DFT results

## B2Gd3Ni13 (space group P6/mmm, #191)
DFT-r2SCAN results
mean atoms-in-molecules (AIM) charge on Gd: 1.55 e
mean atoms-in-molecules (AIM) charge on Ni: -0.31 e
mean atoms-in-molecules (AIM) charge on B: -0.33 e

## La5Sn3As (space group P63/mcm)
DFT-r2SCAN results
D(EF): 0.13 per eV per atom

## FIn2NSr6 (space group Fm-3m, #225)
r2SCAN+rVV10 results
mean atoms-in-molecules (AIM) charge on Sr: 1.28 e
mean atoms-in-molecules (AIM) charge on In: -2.35 e
mean atoms-in-molecules (AIM) charge on N: -2.02 e
mean atoms-in-molecules (AIM) charge on F: -0.93 e

## GaNbO5Sr (space group C2/c, #15)
r2SCAN+SOC results
r2SCAN+SOC band gap: 3.52 eV

## La3Mg2In4 (space group C2/m)
DFT-r2SCAN results
product of resistivity and electron mean free path along the least favourable axis: 54.2 ×10⁻¹⁶ Ω m²

## NReTc2 (space group P-6m2, #187)
DFT-r2SCAN results
imaginary part of the dielectric constant due to interband transitions at 3 eV: 32
imaginary part of the dielectric constant due to interband transitions at 5 eV: 16

## AuSn (space group P21/m, #11)
DFT-r2SCAN results
D(EF): 0.40 per eV per atom

## La8GeTe4S3 (space group R-3m)
r2SCAN+rVV10 results
occupied S 3p band centre relative to EF: -4.66 eV

## Ag2Br4CsTl (space group I222, #23)
r2SCAN+rVV10 results
E above hull: 66 meV atom⁻¹
crystal binding energy relative to isolated atoms: 2.84 eV per atom
crystal density: 5.41 g/cc
heat of formation with spin-orbit effects included: -0.888 eV per atom

## C8H18N4O4 (space group P21/c, #14)
r2SCAN+rVV10 shifted to the HSE06 gap results
refractive index extrapolated to infinite wavelength: 1.63
high-frequency relative permittivity: 2.67
index of refraction at 589 nm: 1.66
Δn(λ → ∞): 0.206
birefringence (λ = 589 nm): 0.231
Abbe number Vd: 42

## Ge2SbTi6 (space group P-62m, #189)
DFT-r2SCAN results
DOS(EF) (with SOC): 0.45 per eV per atom

## Hf5Sn2 (space group Cmcm, #63)
DFT-r2SCAN results
intensity reflection coefficient at 450 nm: 47 %
intensity reflection coefficient at 550 nm: 51 %
intensity reflection coefficient at 633 nm: 52 %
intensity reflection coefficient at 650 nm: 53 %